Simulation summary

MoP in P-6m2, free-standing 0.81 nm diameter [10-10] nanowire, 20 atoms/cell, cell formula Mo10P10, competing magnetic solution, m_max = 0.22 μ_B, Σm_i = 0.07 μ_B
functional: DFT-r2SCAN
remark: partly reconstructed from the ideal cut
energy above the non-magnetic state per 20-atom cell: 0.001 eV

InAs (space group F-43m) doped with 2.8×10²⁰ cm⁻³ Mg occupying 1.56% of the In sublattice, periodic doping, neutral charge state, lattice vectors held at pristine r2SCAN+rVV10 values, SOC off
functional: TASK on r2SCAN geometries
remark: not checked against measurements
theoretical intrinsic band gap of the host material: 0.655 eV

gas-phase reaction PhMe → cyclo[C(CH2)CHCHCHCHCH] + H
functional: ωB97M-V//PBE0-D3(BJ)
heat of reaction, ΔH, at 298 K: 376.7 kJ/mol

Si in Fd-3m, cleavage through a sheet of Ge on Si sites in the (110) plane, germanium sheet concentration 1.19/nm², equivalent to 1 in every 4 primitive planar cells, neutral supercell, split at an interlayer distance of 1.92 Å
functional: DFT-r2SCAN
maximum local magnetic moment at a rigid opening of 2.2 Å: 0.27 μ_B
largest site magnetic moment with the two halves moved rigidly far apart: 0.30 μ_B

gaseous IrF5⁺, quartet, cation of: iridium pentafluoride
functional: r2SCAN-D4//ωB97X-D3(BJ)
remark: the doublet is spin-contaminated, so the true gap may differ much
ΔEel(quartet → doublet): 0.41 eV

gaseous BF3(PMe3), name: trifluoro(trimethylphosphine)boron
functional: ωB97M-V//ωB97X-D3(BJ)
remark: not checked against measurements
IE_v: 10.19 eV
first adiabatic ionization energy (cation fragmented but still loosely held together): 8.31 eV

Mo(110) with 5.4 Cl per nm² on its terrace, etch step *MoO2 + *Cl → MoO2Cl(g) (the Mo is an adatom, and takes Cl from the terrace), 1.12 nm² cell
functional: r2SCAN+rVV10
remark: not checked against measurements; the initial surface has a lower form
ΔE_reaction (product adsorbed, most stable form found): -0.28 eV

hydrogenated amorphous carbon (a-C:H) with 36% H (modelled as C96H54), reaction C=C + HF → C(F)-CH of one molecule with one C=C bond, at one 1.35 Å bond picked as typical, with the attacked C bonded to 3 C, and the double bond's other C to 1 H and 2 C at angles of 120° and 124° to the bond
functional: r2SCAN on r2SCAN+rVV10 geometries
remark: the same calculation in r2SCAN+rVV10 missed its lab check on reaction energies; the glass is a bond-switching model
reaction energy ΔE referenced to the isolated molecule and the bare glass, negative if favorable: 0.04 eV

single gas-phase pair of neutral Sc and Sb atoms, head-on impact, CM-frame energies, lowest electronic state obtained
functional: scalar-relativistic ωB97M-V
remark: not checked against measurements
closest-approach distance at 1 eV: 2.039 Å
closest-approach distance at 3 eV: 1.925 Å
closest-approach distance at 10 eV: 1.710 Å
closest-approach distance at 30 eV: 1.443 Å
closest-approach distance at 100 eV: 1.137 Å
closest-approach distance at 300 eV: 0.856 Å

amorphous SiO2 with 4.1×10¹⁴ OH/cm², reaction MoF6 → MoF5* + F* at a full inhibitor layer of (dimethylamino)trimethylsilane (bound by SiMe3(NMe2) + H* → SiC3H9* + C2H7N; 2.8 per nm²), 1.45 nm² periodic slab model
functional: rev-vdW-DF2//r2SCAN+rVV10
remark: not checked against measurements; one patch of a glass that a learned potential made; the slab has a lower form
ΔE, separated reactants → adsorbed products: 0.53 eV

gaseous BF3(NHMe2), name: (dimethylamine)trifluoroboron
functional: ωB97X-D3(BJ)
Hirshfeld atomic charge of B: 0.23 e
Hirshfeld charge on each F atom: -0.21 e
Hirshfeld charge on the dimethylamine ligand: 0.42 e

Al3YN4 in Cm, Co(Al), ordered compound, not a random alloy, Wyckoff site 2a, 4 × N at d_avg = 1.96 Å
functional: r2SCAN with HSE06 band edges
remark: less sure for a partly filled d or f shell; the host's gap may be too narrow; this method missed its lab check
double donor level (+2/+1) above Ev: 0.59 eV
double donor level (+2/+1) below Ec: 3.12 eV
donor level (+1/0) above Ev: 0.91 eV
donor level (+1/0) below Ec: 2.80 eV
acceptor level (0/-1) above Ev: 1.79 eV
acceptor level (0/-1) below Ec: 1.92 eV